Relaxed structures from a DFT study of these cases:
- bulk polar (Pca21) Hf0.5Zr0.5O2; ordered alloy, stress-free
- bulk fcc Pt; stress-free
- a shorted capacitor of polar (Pca21) Hf0.5Zr0.5O2 (111) between Pt(111) electrodes; 6 cation planes thick, ordered alloy, fcc Pt strained to fit the film, abrupt single-domain model

They can include metastable forms, forms that only their symmetry keeps from distorting, and reference structures, such as a clean host or a free molecule. Many lattices were held, and may come from another functional. Learned potentials proposed many of the starting structures, and made any amorphous part.

A periodic stack of film and electrode (12 Hf, 47 O, 35 Pt and 12 Zr atoms), relaxed in r2SCAN+rVV10 with its third lattice vector free:
106
Lattice="-3.4862 6.227 0 -7.2698 0 0 -1.8736 -2.3844 30.001" pbc="T T T"
Hf -1.987 2.892 0.164
O -3.729 1.658 0.535
O -9.354 4.968 0.933
O -7.307 2.694 0.994
O -0.927 0.046 1.696
O -4.917 3.357 1.982
O -7.146 5.871 2.114
O -2.182 2.855 2.306
O -5.788 0.811 2.793
Hf -3.845 1.67 2.77
Zr -7.585 1.751 2.878
Zr -8.986 4.91 2.998
Hf -5.473 4.998 3.074
O -7.245 3.761 3.53
O -2.048 0.847 3.814
O -3.542 4.747 3.893
O -4.396 2.16 4.667
O -8.401 5.479 4.985
O -7.139 1.767 5.088
O -5.664 4.974 5.216
O -9.275 2.938 5.709
Hf -7.324 3.79 5.738
Zr -3.814 3.862 5.836
Zr -1.717 0.812 5.921
Hf -5.471 0.895 6.03
O -7.264 -0.352 6.465
O -5.532 2.986 6.778
O -3.524 0.646 6.853
O -7.889 4.281 7.63
O -8.4 1.375 7.92
O -3.352 3.887 8.035
O -5.662 0.866 8.164
Hf -7.328 -0.314 8.679
O -5.488 5.053 8.674
Zr -3.811 -0.245 8.792
Zr -5.196 2.931 8.882
Hf -8.958 3.011 8.979
O -3.481 1.769 9.418
O -9.021 5.107 9.741
O -7.011 2.765 9.797
O -7.883 0.169 10.573
O -4.637 3.47 10.892
O -3.351 -0.217 10.981
O -9.147 2.974 11.106
O -5.492 0.945 11.644
Hf -3.543 1.798 11.646
Zr -7.304 1.881 11.722
Zr -8.692 5.051 11.839
Hf -5.175 5.133 11.935
O -6.964 3.901 12.384
O -9.01 0.992 12.674
O -10.502 4.826 12.719
O -4.036 2.202 13.587
O -4.524 -0.535 13.826
O -6.885 1.919 13.897
O -1.899 -1.087 14.067
O -8.975 3.138 14.458
Hf -7.083 3.953 14.593
Zr -10.826 3.996 14.713
Zr -8.641 0.962 14.755
Hf -5.262 1.012 14.866
O -6.95 -0.189 15.06
O -5.34 3.08 15.475
Pt -3.334 1.277 17.062
Pt -7.448 4.845 17.186
Pt -8.016 2.169 17.302
Pt -8.625 -0.463 17.418
Pt -10.036 3.949 17.406
Pt -5.946 0.376 17.511
Pt -5.388 3.107 17.533
Pt -7.206 -0.969 19.818
Pt -9.263 0.827 19.781
Pt -6.648 1.703 19.826
Pt -4.002 2.582 19.792
Pt -8.645 3.492 19.805
Pt -6.049 4.373 19.806
Pt -4.582 -0.076 19.859
Pt -3.485 -0.849 22.211
Pt -8.127 0.025 22.189
Pt -10.156 1.804 22.151
Pt -7.523 2.688 22.195
Pt -4.93 3.582 22.196
Pt -9.577 4.462 22.202
Pt -5.508 0.902 22.282
Pt -2.43 -1.715 24.538
Pt -9.108 0.945 24.549
Pt -11.126 2.7 24.528
Pt -7.08 -0.848 24.561
Pt -6.491 1.83 24.602
Pt -8.523 3.609 24.564
Pt -4.465 0.035 24.714
Pt -10.078 1.834 26.89
Pt -12.107 3.656 26.913
Pt -6.018 -1.729 27.04
Pt -3.41 -0.855 27.017
Pt -8.02 0.065 26.993
Pt -7.477 2.724 26.97
Pt -5.431 0.96 27.067
O -10.085 1.789 28.908
O -3.261 -1.116 29.099
O -5.52 1.429 29.203
O -7.815 -1.55 29.539
O -7.69 2.574 29.739
Hf -5.732 3.461 29.809
Zr -7.364 0.443 29.998
Zr -9.56 3.484 29.98
